formula & space group & theory & transverse elastic wave velocity in the polycrystal [km/s] & Debye temperature derived from elastic moduli [K] \\
\hline
SrMnRhAs2 & F222 & DFT (r2SCAN) & 2.064 & 252.0 \\